DFT results

crystal	symmetry	theory	ab-plane hole mass [m_0]	hole effective mass along the c axis [m_0]
KBeAs	P-6m2	r2SCAN	0.36	14